DFT results

Crystal; Symmetry; System; Functional; Result
CdZn8O8(OH)F; Cmc21; -; HSE06+D3; "calculated smallest direct gap 1.98 eV; calculated band-gap energy (incl. SOC) 1.98 eV; ρ 5.77 g cm⁻³; decomposition energy (negative if stable) 40 meV/atom"
Ti3B4; Immm; -; GGA-PBEsol; B0 237 GPa
Ta11Se2S3; P21/m; -; r2SCAN+rVV10; B0 125 GPa
Hf3NiPt2AlSnSb; Imm2; V_Ni^{0} center; r²SCAN; M_tot(with vacancy) − M_tot(pristine) 0.00 μ_B
CoNi4Be5; R-3m; slab: large; RPBE; energy of hydrogen adsorption with the revised Perdew–Burke–Ernzerhof (RPBE) functional -0.70 eV
Zr4C2PCl2(0001) slab; P63/mmc; -; GGA-PBEsol; workfunction 4.33 eV
(CO2)2(SO3); C2; (10-1) slab; r2SCAN+rVV10; γ_surf 0.15 J/m2
Sc2GeN2; P4/nmm; without spin polarization; r²SCAN; average volume per atom 14.4 A^3/atom